Computed values

1. Ag2Cu5 in I4/mmm, (001) surface, 11.9 Å film: LDA electronic DOS in a window of about ±0.2 eV centered on the Fermi energy 0.304 states/eV per atom
2. Li1 Mg1 Pt1 Sb1 in #216, neutral platinum-on-antimony antisite defect, 32-atom cell: rVV10 electronic DOS in a window of about ±0.4 eV centered on the Fermi energy 0.210 states/eV per atom